| formula | space group | case | method | remark | ionization potential (IP) [eV] | measured |
|---|---|---|---|---|---|---|
| InN (indium nitride) | - | (11-20) slab, thickness t = 7.1 Å | PW91 | - | 5.44 | - |
| 1T-SnSe2 | P-3m1 | sheet, 2 layers | PBEsol+D3(BJ) | - | 6.00 | - |
| InGa2Al3Sb6 | #5 | (100) slab, thickness t = 13.3 Å | LDA | - | 4.86 | - |
| ordered GaP0.4As0.4Sb0.2 | #160 | (11-20) slab, thickness t = 4.1 Å | PBE+D3 | - | 5.33 | - |
| 4H-germanium | #194 | (0001) slab, 19.7 Å layer with hydrogen surface passivation | r2SCAN+D3(BJ) | - | 4.41 | - |
| wurtzite gallium antimonide | - | (10-10) slab, thickness t = 7.6 Å | revPBE | - | 4.33 | GaSb (F-43m): ionisation energy = 4.91 eV |
| Cu2InScO4 | #164 | (11-20) slab, thickness t = 6.5 Å | r2SCAN | - | 4.52 | - |
| B6C3SeS2 | - | 2D slab | PW91 | doubtful | 4.80 | - |
| TiSiO4 | Imm2 | (110) surface, 14.6 Å film | HSE06 | - | 7.12 | - |
| Al3P2As | #44 | (010) slab, thickness t = 17.6 Å | PW91 | - | 5.54 | - |
| In2GaP3 | #44 | (100) slab, thickness t = 4.0 Å | LDA | - | 5.57 | - |
| YScN2 | #123 | (110) slab, thickness t = 11.8 Å | BLYP | - | 2.99 | - |